DFT results

| crystal | space group | case | theory | result |
|---|---|---|---|---|
| PtIrZr4 | P4/mcc | - | PET-MAD-S 1.6 (machine-learned potential) | stiffness matrix element C44 29.34 GPa; ν (Hill average) 0.386; longitudinal sound velocity v_l (polycrystalline) 4.063 km s⁻¹; aggregate shear-wave velocity V_S 1.754 km s⁻¹; Debye temperature from elastic constants 216.3 K |
| ScSb5Se3Te6 | P1 | neutral Te_Sb center (site 2 of 5), 30-atom supercell, elemental reference states | r²SCAN+D3(BJ) | formation enthalpy 1.11 eV |